Sr3Pd4Bi2Sb2 (P-3m1) by r2SCAN+rVV10 => G-modulus 24.7 GPa, Young modulus 65.6 GPa, Poisson's ratio 0.33, volumetric mass density 8.07 g/cm3, bulk modulus (K) 59.7 GPa, Ranganathan–Ostoja-Starzewski anisotropy index 0.31
TiV2W2 (P2_1/m) by r²SCAN => G-modulus 66.4 GPa, Young modulus 179 GPa, Poisson's ratio 0.34, volumetric mass density 11.5 g/cm3, bulk modulus (K) 191 GPa, Ranganathan–Ostoja-Starzewski anisotropy index 0.38
In4Se3S2 (C2/m) by r2SCAN+rVV10 => G-modulus 26.9 GPa, Young modulus 68.7 GPa, Poisson's ratio 0.28, volumetric mass density 5.76 g/cm3, bulk modulus (K) 50.0 GPa, Ranganathan–Ostoja-Starzewski anisotropy index 0.31
NbO(PO4) (P4/n) by r²SCAN => G-modulus 59.4 GPa, Young modulus 134 GPa, Poisson's ratio 0.13, volumetric mass density 4.00 g/cm3, bulk modulus (K) 59.6 GPa, Ranganathan–Ostoja-Starzewski anisotropy index 0.94
Ti2NbMo (Cmcm) by r²SCAN => G-modulus 33.6 GPa, Young modulus 94.0 GPa, Poisson's ratio 0.40, volumetric mass density 7.06 g/cm3, bulk modulus (K) 154 GPa, Ranganathan–Ostoja-Starzewski anisotropy index 5.0
Pd3Pt2Sb (Cmmm) by r²SCAN => G-modulus 42.6 GPa, Young modulus 119 GPa, Poisson's ratio 0.40, volumetric mass density 14.5 g/cm3, bulk modulus (K) 195 GPa, Ranganathan–Ostoja-Starzewski anisotropy index 1.8
Pt2P (Cmc21) by r²SCAN => G-modulus 53.1 GPa, Young modulus 144 GPa, Poisson's ratio 0.36, volumetric mass density 15.2 g/cm3, bulk modulus (K) 170 GPa, Ranganathan–Ostoja-Starzewski anisotropy index 0.66
Zr3Pt3Zn2Al (Amm2) by r²SCAN => G-modulus 56.8 GPa, Young modulus 153 GPa, Poisson's ratio 0.34, volumetric mass density 10.7 g/cm3, bulk modulus (K) 161 GPa, Ranganathan–Ostoja-Starzewski anisotropy index 0.83
TaNbW (Fmm2) by r²SCAN => G-modulus 57.5 GPa, Young modulus 159 GPa, Poisson's ratio 0.38, volumetric mass density 14.7 g/cm3, bulk modulus (K) 223 GPa, Ranganathan–Ostoja-Starzewski anisotropy index 0.36 [expt.: TaNbW (bcc, Im-3m): Young's modulus 316.7 GPa (film, nanoindentation)]
Ti2Ni2SnSb (R3m) by r²SCAN => G-modulus 73.5 GPa, Young modulus 187 GPa, Poisson's ratio 0.27, volumetric mass density 7.31 g/cm3, bulk modulus (K) 138 GPa, Ranganathan–Ostoja-Starzewski anisotropy index 0.00
Sc4PdCuGa2 (R-3m) by r²SCAN => G-modulus 38.0 GPa, Young modulus 101 GPa, Poisson's ratio 0.33, volumetric mass density 5.60 g/cm3, bulk modulus (K) 96.9 GPa, Ranganathan–Ostoja-Starzewski anisotropy index 1.7
Mg2ZnWN4 (I-42m) by r²SCAN => G-modulus 66.2 GPa, Young modulus 172 GPa, Poisson's ratio 0.30, volumetric mass density 5.82 g/cm3, bulk modulus (K) 141 GPa, Ranganathan–Ostoja-Starzewski anisotropy index 0.62
BaZnBiAs (I4/mmm) by r2SCAN+rVV10 => G-modulus 28.7 GPa, Young modulus 71.5 GPa, Poisson's ratio 0.24, volumetric mass density 7.19 g/cm3, bulk modulus (K) 45.8 GPa, Ranganathan–Ostoja-Starzewski anisotropy index 0.35
Pd8Sb (I4/mmm) by r²SCAN => G-modulus 35.4 GPa, Young modulus 99.6 GPa, Poisson's ratio 0.41, volumetric mass density 11.6 g/cm3, bulk modulus (K) 176 GPa, Ranganathan–Ostoja-Starzewski anisotropy index 4.6
Ba3In2(PO4)4 (P2_1/c) by r²SCAN => G-modulus 34.8 GPa, Young modulus 86.9 GPa, Poisson's ratio 0.25, volumetric mass density 4.79 g/cm3, bulk modulus (K) 51.9 GPa, Ranganathan–Ostoja-Starzewski anisotropy index 1.9
Ni9CuSn2 (P4/mmm) by r²SCAN => G-modulus 77.2 GPa, Young modulus 204 GPa, Poisson's ratio 0.32, volumetric mass density 9.59 g/cm3, bulk modulus (K) 190 GPa, Ranganathan–Ostoja-Starzewski anisotropy index 0.93
MoRh5 (Cmmm) by r²SCAN => G-modulus 158 GPa, Young modulus 399 GPa, Poisson's ratio 0.26, volumetric mass density 12.1 g/cm3, bulk modulus (K) 283 GPa, Ranganathan–Ostoja-Starzewski anisotropy index 0.33
Sc4RhGa2Al (R-3m) by r²SCAN => G-modulus 40.2 GPa, Young modulus 106 GPa, Poisson's ratio 0.32, volumetric mass density 5.09 g/cm3, bulk modulus (K) 95.7 GPa, Ranganathan–Ostoja-Starzewski anisotropy index 1.8
NaZr2AsTe2 (R-3m) by r2SCAN+rVV10 => G-modulus 34.4 GPa, Young modulus 86.6 GPa, Poisson's ratio 0.26, volumetric mass density 5.95 g/cm3, bulk modulus (K) 59.1 GPa, Ranganathan–Ostoja-Starzewski anisotropy index 0.06
TlIn5S6 (P2_1/m) by r2SCAN+rVV10 => G-modulus 20.3 GPa, Young modulus 52.3 GPa, Poisson's ratio 0.29, volumetric mass density 5.36 g/cm3, bulk modulus (K) 40.1 GPa, Ranganathan–Ostoja-Starzewski anisotropy index 0.64
Ti2WIn (P4/mmm) by r²SCAN => G-modulus 71.1 GPa, Young modulus 183 GPa, Poisson's ratio 0.29, volumetric mass density 9.41 g/cm3, bulk modulus (K) 144 GPa, Ranganathan–Ostoja-Starzewski anisotropy index 0.19
MnTi5Te10 (P-1) by r2SCAN+rVV10 => G-modulus 26.6 GPa, Young modulus 64.7 GPa, Poisson's ratio 0.21, volumetric mass density 6.19 g/cm3, bulk modulus (K) 36.3 GPa, Ranganathan–Ostoja-Starzewski anisotropy index 0.51
Al2CrS4 (Imma) by r²SCAN => G-modulus 42.7 GPa, Young modulus 111 GPa, Poisson's ratio 0.30, volumetric mass density 3.05 g/cm3, bulk modulus (K) 90.0 GPa, Ranganathan–Ostoja-Starzewski anisotropy index 0.68 [expt.: Al2CrS4 (spinel, Fd-3m): density 3.18 g/cm³ (X-ray density)]
Nb6Mo5Mn (Immm) by r²SCAN => G-modulus 78.6 GPa, Young modulus 207 GPa, Poisson's ratio 0.32, volumetric mass density 9.14 g/cm3, bulk modulus (K) 192 GPa, Ranganathan–Ostoja-Starzewski anisotropy index 0.52